Simulation summary

At the DFT-r2SCAN level, pyrochlore gadolinium stannate (temperature: 300) shows a relative weight of four-phonon processes in the scattering of heat-conducting phonons at room temperature (r2SCAN Boltzmann transport) of 8.4 % and a r2SCAN BTE mean free path Λ50 at 50% thermal conductivity accumulation at room temperature of 82.3 nm. According to DFT-r2SCAN, tetragonal Ca5Fe2N4 (#130) (temperature: 300) has a relative weight of four-phonon processes in the scattering of heat-conducting phonons at room temperature (r2SCAN Boltzmann transport) of 7.6 % and a r2SCAN BTE mean free path Λ50 at 50% thermal conductivity accumulation at room temperature of 31.7 nm. At the DFT-r2SCAN level, NaAg5Si3O9 (P21/c) (temperature: 300) shows a relative weight of four-phonon processes in the scattering of heat-conducting phonons at room temperature (r2SCAN Boltzmann transport) of 19.8 % and a r2SCAN BTE mean free path Λ50 at 50% thermal conductivity accumulation at room temperature of 0.8 nm. At the DFT-r2SCAN level, pyrite-type nickel diselenide (#205) (temperature: 300) shows a relative weight of four-phonon processes in the scattering of heat-conducting phonons at room temperature (r2SCAN Boltzmann transport) of 11.4 % and a r2SCAN BTE mean free path Λ50 at 50% thermal conductivity accumulation at room temperature of 22.0 nm. According to DFT-r2SCAN, monoclinic Cu3GeO4 (#10) (temperature: 300) has a relative weight of four-phonon processes in the scattering of heat-conducting phonons at room temperature (r2SCAN Boltzmann transport) of 18.1 % and a r2SCAN BTE mean free path Λ50 at 50% thermal conductivity accumulation at room temperature of 21.9 nm. At the DFT-r2SCAN level, tetragonal CsCuGeSe3 (#103) (temperature: 300) shows a relative weight of four-phonon processes in the scattering of heat-conducting phonons at room temperature (r2SCAN Boltzmann transport) of 17.9 % and a r2SCAN BTE mean free path Λ50 at 50% thermal conductivity accumulation at room temperature of 2.9 nm. At the DFT-r2SCAN level, RaMnO3 (P63/mmc) (temperature: 300) shows a relative weight of four-phonon processes in the scattering of heat-conducting phonons at room temperature (r2SCAN Boltzmann transport) of 14.4 % and a r2SCAN BTE mean free path Λ50 at 50% thermal conductivity accumulation at room temperature of 42.2 nm. According to r2SCAN+rVV10, trigonal Tl2SrSb4Si4O20 (#162) (temperature: 300) has a relative weight of four-phonon processes in the scattering of heat-conducting phonons at room temperature (r2SCAN Boltzmann transport) of 9.0 % and a r2SCAN BTE mean free path Λ50 at 50% thermal conductivity accumulation at room temperature of 17.5 nm. According to DFT-r2SCAN, cubic Mg4B6O13 (#217) (temperature: 300) has a relative weight of four-phonon processes in the scattering of heat-conducting phonons at room temperature (r2SCAN Boltzmann transport) of 2.9 %. At the DFT-r2SCAN level, delafossite CuGaO2 (R-3m) (temperature: 300) shows a relative weight of four-phonon processes in the scattering of heat-conducting phonons at room temperature (r2SCAN Boltzmann transport) of 15.1 % and a r2SCAN BTE mean free path Λ50 at 50% thermal conductivity accumulation at room temperature of 120.3 nm. According to DFT-r2SCAN, tetragonal Gd2O2Te (gadolinium oxytelluride) (#139) (temperature: 300) has a relative weight of four-phonon processes in the scattering of heat-conducting phonons at room temperature (r2SCAN Boltzmann transport) of 10.1 % and a r2SCAN BTE mean free path Λ50 at 50% thermal conductivity accumulation at room temperature of 6.4 nm. At the DFT-r2SCAN level, rhombohedral Gd2O3 (gadolinium(III) oxide) (#167) (temperature: 300) shows a relative weight of four-phonon processes in the scattering of heat-conducting phonons at room temperature (r2SCAN Boltzmann transport) of 3.8 % and a r2SCAN BTE mean free path Λ50 at 50% thermal conductivity accumulation at room temperature of 99.2 nm.